ordered In₀.₅Ga₀.₂₅Al₀.₂₅Sb₀.₅As₀.₅ in Cm, No. 8 was studied in HSE03 (remark: doubtful: it includes the strain energy of another functional's geometry), where its mixing enthalpy with respect to Cm In₂GaAlSb₄ and Cm In₂GaAlAs₄ equals 19.63 meV/atom.